Computed values

compound	space group	system	lab value	functional	remark	result
tetragonal ZrTiPd₂	No. 123	biaxially strained by -1.5% in the (001) plane	-	r²SCAN	-	(001) out-of-plane strain 1.675 %
trigonal Hg₄Zn₄S₇Se	No. 156	-	-	r2SCANh	-	computed smallest valence-to-conduction band gap at the same k-point 1.016 eV
orthorhombic Mg₂PN₃	No. 36	uniaxial strain ∥ [010]: -1.2%	-	PBEsol	-	computed smallest valence-to-conduction band gap at the same k-point 4.348 eV
cubic Pb₂ScNbO₆	-	-	-	MS0	-	average volume per atom 13.5 Å^3/atom
Cs2Cu2ZrTe4	P2	C222 order with 50% unlike pairs	-	HSE06	doubtful: it includes the strain energy of another functional's geometry	ΔE relative to the C222 ordered structure (100% unlike pairs) 54.16 meV per atom
tetragonal MgGeO₃	No. 99	-	MgGeO3 (phase not stated): formation enthalpy -1208.3 kJ/mol (298 K)	r2SCAN+rVV10	-	E_form -2.13 eV/atom
CaMg2Ge2	I4/mmm	-	-	HSE06	-	density of states within about 0.2 eV of the Fermi energy 0.235 states/eV per atom
trigonal Hf₂Zr₃N₄	No. 164	+3% biaxial strain in (0001), no Poisson relaxation	-	r2SCAN-L	-	E_strain 35.87 meV per atom; mean biaxial stress (tension positive) 14.11 GPa
monoclinic C₁₀H₈P₃O₆V	No. 5	-	-	rVV10	-	lowest optical phonon frequency at Γ (imaginary shown as negative) -210.3 cm-1
tetragonal YSc₂AlC	No. 123	-	-	r²SCAN	-	density of states within about 0.2 eV of the Fermi energy 0.188 states/eV per atom; shear modulus (VRH average) 80.37 GPa; Young's modulus E in the Hill approximation 188.9 GPa; C11 205.8 GPa; C12 54.06 GPa; C13 32.86 GPa
monoclinic Pb₂SnHgS₄	No. 10	-	-	MS2	doubtful: it includes the strain energy of another functional's geometry	E_form -0.35 eV/atom
monoclinic Ge₄SSe₃	No. 6	uniaxial strain ∥ [010]: -1%	-	r2SCAN+rVV10	-	effective mass of electrons 0.27 m0
Ba3ZnAs2O	P4/mmm	-	-	r²SCAN	-	average volume per atom 33.3 Å^3/atom
monoclinic HfZrMo₄O₁₆	No. 5	biaxially strained by +0.5% in the (001) plane	-	HSE06	-	computed smallest valence-to-conduction band gap at the same k-point 4.415 eV; median optical transition energy 8.295 eV
tetragonal B₂PSb	No. 122	-	-	HSE06	-	E_form -0.03 eV/atom
H4ZnO2F2	C2/m	-	-	HSE06	-	computed band gap 6.57 eV
tetragonal SiGe	No. 115	+1.5% biaxial strain in (100), no Poisson relaxation	-	B3LYP	-	computed smallest valence-to-conduction band gap at the same k-point 1.725 eV; median optical transition energy 5.000 eV
tetragonal YGaPbSi	No. 123	-	-	PBEsol	-	lowest optical phonon frequency at Γ (imaginary shown as negative) 38.05 cm-1
orthorhombic Mo₃VTe₈	No. 44	-	-	MS0	doubtful: it includes the strain energy of another functional's geometry	E_form -0.27 eV/atom
Na4Y2ScInS8	C2/m	+2% biaxial strain in the (100) plane	-	rVV10	-	computed smallest valence-to-conduction band gap at the same k-point 1.086 eV
C6H18Cr2N12	R-3	-	-	r2SCAN+rVV10	-	effective mass of electrons 3.85 m0
In2AlGaSe6	P1	-	-	HSE06	-	computed smallest valence-to-conduction band gap at the same k-point 2.012 eV
rhombohedral Al₄As₃Sb	No. 160	uniaxial [0001] strain of +2%, laterally clamped	-	r²SCAN	-	computed band gap 0.89 eV
tetragonal IrCu₂Ni	No. 139	biaxially strained by -2.4% in the (100) plane	-	PBEsol	-	net spin moment 0.19 Bohr magnetons per atom